Task: estimate the HSE result for the (100) surface of PbCdZn2Se4 (I-4) (15.3 Å film).
Answer: electron affinity 3.41 eV

Q: What does r²SCAN give for tetragonal ordered Mg0.25Cd0.25Zn0.5O (P-42m)?
A: The lattice constant a is 4.697 Å and the lattice constant c is 4.645 Å.

Q: What does GGA-PBEsol give for an Ag-for-Ir substitution (AgIr) in D019 Ir3W (P6_3/mmc) (substitution level 1/18)?
A: The density of states within about 0.4 eV of the Fermi level is 0.586 states/eV per atom.

Q: What does r²SCAN give for a neutral vacancy on the S sublattice (VS) (next to 2 O) in monoclinic K2O5S2 (P2_1/m) (36 atoms/cell)?
A: The mean outward shift of the defect site's first shell of neighbours is -0.693 Å and the largest shift of a host atom is 1.445 Å.